Simulation summary

amorphous ternary oxide containing gallium and zinc in a mole ratio of 1 to 5, O atom (bonded to 3 Zn at 1.90 to 1.93 Å), defect-free, quenched sample 3 | LAK on r2SCAN geometries (remark: such values missed their lab check; a learned potential made the glass) | ¹⁷O quadrupole coupling constant (C_Q) 4.03 MHz
InGaZnO4 (amorphous), Ga atom (with a share of the trapped electrons; neighbours O at 1.85, 1.85 and 2.03 Å; nearest metal Ga at 2.49 Å; 1.55 Å from the defect) at an O vacancy holding one H (charge -1; as H on metal; the missing O was bonded to 2 Ga and 1 Zn; nearest metals Ga at 1.5 Å, Ga at 1.5 Å, Zn at 2.0 Å, Zn at 3.8 Å and In at 3.8 Å) | LAK ΔSCF on r2SCAN geometries (remark: not checked against measurements; a learned potential made the glass; metals trap two of the electrons, and in HSE06 such forms are almost never as stable as charge +1; without the cell's charged background, about 0.2 eV higher per unit of positive charge) | Ga 2p core-level binding energy shift relative to the Ga average in the defect-free film -0.56 eV
SiH2CH3 adsorbed on Si-terminated PtSi(011) (axes b < a < c) precovered with 3.8 CH2CHCH2 per nm², 1.58 nm² cell | rev-vdW-DF2 (remark: this method missed its lab check on clean surfaces) | formation energy referenced to gas-phase CH4, SiH4 and H2 -0.27 eV | ΔΔE_ads vs. clean surface (positive = weaker binding) 0.50 eV
amorphous 2:1:3 indium-gallium-zinc oxide, O atom (bonded to 2 In, 1 Ga and 1 Zn at 1.87 to 2.21 Å), defect-free, quenched sample 3 | LAK on r2SCAN geometries (remark: such values missed their lab check; a learned potential made the glass; the sign means little, as η is near 1) | ¹⁷O quadrupole coupling constant (C_Q) 1.67 MHz